DFT results

A film, in (111) orientation, of gold (about 7 Å thick, with Pt for the outermost Au) was studied in PBEsol, where its density of states within about 0.2 eV of the Fermi level equals 1.533 states/eV per atom.
A (10-10)-oriented surface of 2H-silver (7.4 Å film) was studied in PBE, where its density of states within about 0.2 eV of the Fermi level equals 0.296 states/eV per atom.
A (100)-oriented surface of thorium digermanide (Cmmm) (8.0 Å film) was studied in r²SCAN, where its density of states within about 0.2 eV of the Fermi level equals 0.864 states/eV per atom.
Within r2SCAN+rVV10, a (010)-oriented surface of Zr3MoC4 (C2/m) (4.9 Å film) is found to have a density of states within about 0.2 eV of the Fermi level of 0.389 states/eV per atom.
Within r²SCAN, a (110)-oriented surface of TiTaSi4 (C2/m) (6.8 Å film) is found to have a density of states within about 0.2 eV of the Fermi level of 0.584 states/eV per atom.
Within r²SCAN, the (100) surface of Hf3TiNb2N6 (C2/m) (20.0 Å film) is found to have a density of states within about 0.2 eV of the Fermi level of 0.345 states/eV per atom.
Within PBEsol, a (111) film of IrSi2 (about 10 Å thick, with Al for the outermost Si) is found to have a density of states within about 0.2 eV of the Fermi level of 0.422 states/eV per atom.
The (11-20) surface of ZnPtAs2 (R3m) (8.0 Å film) was studied in PBE, where its density of states within about 0.2 eV of the Fermi level equals 0.329 states/eV per atom.
A film, in (111) orientation, of PdCd3 (about 7 Å thick) was studied in PBEsol, where its density of states within about 0.2 eV of the Fermi level equals 0.444 states/eV per atom.
Within PBEsol, a (110)-oriented surface of TaTiC2 (P4/mmm) (8.8 Å film) is found to have a density of states within about 0.2 eV of the Fermi level of 0.226 states/eV per atom.
Within r²SCAN, a (010)-oriented surface of ScNb2VB4 (Amm2) (5.0 Å film) is found to have a density of states within about 0.2 eV of the Fermi level of 0.732 states/eV per atom.
A (11-20)-oriented surface of YLuAsBi (R3m) (8.4 Å film) was studied in PBE (remark: doubtful), where its density of states within about 0.2 eV of the Fermi level equals 0.210 states/eV per atom.
Within vdW-DF, a (010)-oriented surface of Pd7Ga3 (C2/m) (4.1 Å film) is found to have a density of states within about 0.2 eV of the Fermi level of 0.441 states/eV per atom.
A (110)-oriented surface of indium bismuthide (F-43m) (19.4 Å film) was studied in PBE (remark: doubtful), where its density of states within about 0.2 eV of the Fermi level equals 0.064 states/eV per atom.
Within PBE, Hf2TiN3 (Immm) is found to have a density of states within about 0.2 eV of the Fermi level of 0.388 states/eV per atom.
A (110)-oriented surface of LiPd2Sb (Fm-3m) (9.0 Å film) was studied in WC, where its density of states within about 0.2 eV of the Fermi level equals 0.489 states/eV per atom.